Calculated properties

IrOTe (space group P3m1) by GGA-PBEsol (remark: doubtful: it includes the strain energy of another functional's geometry) => formation energy 0.09 eV/atom
RbLaCuO₃ (rubidium lanthanum copper oxide) (space group No. 44) by GGA-PBE (remark: doubtful: it includes the strain energy of another functional's geometry) => formation energy -1.75 eV/atom
GeSnSTe (space group No. 123) by PET-OMat-S (machine-learned potential) => formation energy -0.10 eV/atom
W₂GeSiO₈ (space group No. 12) by LAK => formation energy -2.14 eV/atom
CdSnSi₂O₆ (space group No. 15) by TPSS (remark: doubtful: it includes the strain energy of another functional's geometry) => formation energy -2.17 eV/atom
YSc₄GaN₆ (yttrium scandium gallium nitride) (space group No. 99) by GGA-PBE (remark: doubtful: it includes the strain energy of another functional's geometry) => formation energy -1.50 eV/atom
MoTiC₂ (molybdenum titanium carbide) (space group No. 156) by GGA-PBEsol => formation energy -0.10 eV/atom
LaTi₂BiO₆ (lanthanum titanium bismuth oxide) (space group No. 155) by GGA-PBEsol => formation energy -2.70 eV/atom